Computed values

Calculations on an In atom (with a share of the trapped electrons; neighbours O at 2.16, 2.26 and 2.43 Å; nearest metal Zn at 2.92 Å; 3.52 Å from the defect) at interstitial H (charge -1; as a hydroxyl; nearest metals Ga at 2.4 Å, In at 2.7 Å, Ga at 2.7 Å, In at 2.9 Å and Ga at 3.2 Å) in a-InGaZnO4 (cooling rate 3 K/ps) with r²SCAN (remark: not checked against measurements; a learned potential made the glass; it may ionize in a larger cell; metals trap two of the electrons, and in HSE06 such forms are almost never as stable as charge +1; without the cell's charged background, about 0.2 eV higher per unit of positive charge; with the core hole its sign may differ) yield an initial-state In 1s binding-energy shift (relative to its element's mean in the defect-free film) of 0.36 eV and an initial-state In 1s binding-energy shift (relative to the same atom without the defect) of 0.34 eV.